Simulation summary

Crystal & Case & Theory & Remark & Result \\
\hline
AlN:Te (P63mc, [Te] = 3.0×10²¹ cm⁻³, 6.25% of N sites) & neutral dopants in a periodic supercell, undoped r2SCAN lattice parameters, without SOC & DFT (r2SCAN) & not checked against measurements; the structure may be peculiar to so small a cell & calculated mean energy of the second-lowest majority-spin impurity band in the gap above the valence band edge 0.80 eV; calculated lower edge of the second-lowest majority-spin in-gap impurity band relative to the valence band maximum 0.13 eV; calculated maximum energy of the second-lowest majority-spin in-gap impurity band above the VBM 1.33 eV; occupation fraction of the 2nd-lowest majority-spin gap-state band 100 %; Te weight of the second-lowest majority-spin in-gap impurity band 47 %; contribution of the neighbors of Te to the second-lowest majority-spin impurity band in the gap 11 % \\
V-substituted InGaZnO$_4$ (R3m, 11.1% of the In sublattice, 1.4×10²¹ cm⁻³) & gallium and zinc occupying different crystal layers, neutral dopant superlattice, r2SCAN cell parameters of the undoped host, site symmetry m (C$_s$), SOC excluded & TASK on r2SCAN geometries & not checked against measurements; another form is close in energy, and other methods may prefer it; the relaxation didn't fully converge & calculated mean energy of the second-lowest majority-spin impurity band in the gap above the valence band edge 2.62 eV; calculated lower edge of the second-lowest majority-spin in-gap impurity band relative to the valence band maximum 2.61 eV; calculated maximum energy of the second-lowest majority-spin in-gap impurity band above the VBM 2.63 eV; occupation fraction of the 2nd-lowest majority-spin gap-state band 0.0 %; V weight of the second-lowest majority-spin in-gap impurity band 90 %; contribution of the neighbors of V to the second-lowest majority-spin impurity band in the gap 5 % \\